DFT results

| crystal | symmetry | system | functional | energy relative to the P63/m phase [meV per atom] |
|---|---|---|---|---|
| β-silicon nitride | P6_3/m, no. 176 | initial structure: P63 | non-SCC DFTB (tight binding) | 0.00 |